According to transition-state theory on optB88-vdW//r²SCAN+rVV10, the reaction O-[C3H9Si]* + Hf(OiPr)4 → O-Hf(OiPr)3* + [C3H9Si]OiPr (Hf(OiPr)4 = tetraisopropoxohafnium) at a full inhibitor layer of (dimethylamino)trimethylsilane (bound by SiMe3(NMe2) + H* → SiC3H9* + C2H7N; 2.5 per nm²), less one molecule per cell, on amorphous HfO2 surface bearing 6.7 OH groups per nm² (supercell area 1.19 nm², p_gas = 10 Pa) (remark: not checked against measurements; an upper limit; one patch of a glass that a learned potential made; with estimated vibrations) has a log10 of the desorption rate constant of the gaseous product in s⁻¹ at 250 °C of 11.9 and a log10 of the reaction probability at 250 °C of 0.0.
At the rev-vdW-DF2//r²SCAN+rVV10 level, MoCl5 adsorbed on a full inhibitor layer of butanoic acid (bound by nPrCOOH → C4H7O2* + ½ H2; 5.6 per nm²), less one molecule per cell, on clean TiN(100) (lateral cell area: 1.78 nm²) (remark: not checked against measurements; it binds more strongly between the inhibitors; the adsorbed precursor is ionized, so this holds only at about one per cell) shows a molecular E_ads, negative for exothermic adsorption of -1.54 eV.